Computed values

OH-terminated m-ZrO2(001) (7.5 bridging OH nm⁻²), surface Zr atom (bonded to 7 O, and to N of the adsorbate; 1.4 Å below the adsorbate-free surface's top heavy atom) beside the adsorbed product of the step O-H* + Ta(NMe2)5 → O-Ta(NMe2)4* + HNMe2, at a coverage of 0.93/nm² by HSE06 ΔSCF on r2SCAN+rVV10 geometries (remark: its lab check passed, but had no case like this; the product may have lower forms; less sure for a transition metal in a compound) -> E_B(Zr 3d5/2) − E_B(substrate Zr 3d5/2) 0.02 eV